Simulation summary

formula	system	functional	remark	entropy of sublimation at 298 K and 1 bar [J/(mol K)]
solid Mg(C2H12B2N)2(thf) (C2H12B2N has SMILES [BH3-][N+]([BH3-])(C)C)	molecular crystal, Cc (No. 9), 2 formula units in the primitive cell	rev-vdW-DF2	this method missed its lab check on differences between like compounds; probably too high, as the crystal has no thermal expansion or disorder	228
sublimation 1/2 Er2(OtBu)2(C5H5)4(s) → ErC14H19O(g)	molecular crystal, sp. gr. P21/c, Z(primitive) = 2	rev-vdW-DF2	this method missed its lab check on differences between like compounds; probably too high, as the crystal has no thermal expansion or disorder; a very soft mode may overstate the entropy and pressure	273
sublimation In2(C4H11OSi)2(CH2SiMe3)4(s) → In2(C4H11OSi)2(CH2SiMe3)4(g) (C4H11OSi has SMILES C[Si](C)(C)C[O-], CH2SiMe3 has SMILES C[Si](C)(C)[CH2-])	molecular crystal, SG P1̄, 2 f.u./primitive cell, hypothetical packing modeled on the Ga analog	rev-vdW-DF2	this method missed its lab check on differences between like compounds; probably too high, as the crystal has no thermal expansion or disorder; a very soft mode may overstate the entropy and pressure	311